Hf4NiGe (space group I422) by r2SCAN-L (remark: doubtful: it includes the strain energy of another functional's geometry) → formation energy -0.4 eV per atom
Cs4TlCl5 (space group I4) by GGA-PBEsol → formation energy -1.8 eV per atom
FeNb2TeS5 (space group Cm) by MACE-MPA-0 (machine-learned potential) (remark: doubtful: it includes the strain energy of another functional's geometry) → formation energy -0.7 eV per atom
ordered Na2.5Li0.5BiO4 (space group Cmmm) by GGA-PBEsol (remark: doubtful: it relaxed to a cell whose proportions differ from the given one's by over 8%) → formation energy -1.4 eV per atom
ScHf4N4 (space group I4/m) by BLYP (remark: doubtful: it includes the strain energy of another functional's geometry) → formation energy -1.7 eV per atom
Sn2GeS2Se4 (space group C2/m), two-dimensional (2D) nanosheet, 1 ML by r2SCAN+D3(BJ)-ATM → formation energy -0.3 eV per atom
Hf2WAlGa2 (space group C2/m) by r2SCAN meta-GGA → formation energy -0.4 eV per atom
BiIn2GaS6 (space group P2_1/m) by PET-OMat-S (machine-learned potential) → formation energy -0.5 eV per atom